Calculated properties

Q: What does DFT-PBEsol give for the higher manganese silicide Mn4Si7 (112) surface (without spin polarization)?
A: The γ_surf is 2.6 J/m^2.

Q: What does r²SCAN+rVV10 give for the MnPSe3 (001) surface (C2/m, no. 12)?
A: The γ_surf is 0.1 J/m^2.

Q: What does DFT-r2SCAN give for the (211) surface of TmRh3B (Pm-3m)?
A: The γ_surf is 2.5 J/m^2.

Task: estimate the DFT-r2SCAN result for the TiScO (110) surface (P4/nmm, no. 129).
Answer: γ_surf 1.5 J/m^2

Q: What does DFT-r2SCAN give for the (0001) surface of MnAl5 (P-62m)?
A: The γ_surf is 1.0 J/m^2.

Task: estimate the DFT-r2SCAN result for the (01-12) surface of Sr3Ga2O6 (R-3m) (remark: perhaps lowered by a distortion).
Answer: γ_surf 1.0 J/m^2

Q: What does DFT-r2SCAN give for the Al8Cu4Nd (110) surface (I4/mmm, no. 139)?
A: The γ_surf is 1.4 J/m^2.

Q: What does r²SCAN+rVV10 give for the Zn2CaSi2 (111) surface (C2/m, no. 12)?
A: The γ_surf is 0.9 J/m^2.

Task: estimate the DFT-r2SCAN result for the Ir8As23N (010) surface (Pm, no. 6).
Answer: γ_surf 1.0 J/m^2

Q: What does r²SCAN+rVV10 give for the (100) surface of Sb2TeS5 (Cmcm)?
A: The γ_surf is 0.1 J/m^2.

Q: What does DFT-r2SCAN give for the Ag16Ge7O24P (1-11) surface (P1, no. 1)?
A: The γ_surf is 0.6 J/m^2.

Q: What does DFT-r2SCAN give for the RuTa2 (103) surface (I4/mmm, no. 139)?
A: The γ_surf is 2.5 J/m^2.